When SrInAl2As (P3m1) is calculated with LAK (remark: doubtful: it includes the strain energy of another functional's geometry), the ΔH_f is -0.3 eV per atom.